Simulation summary

Within r2SCAN+U, RbKFeO$_{3}$ [#2] is found to have an atomic volume of 16.2 Å³/atom.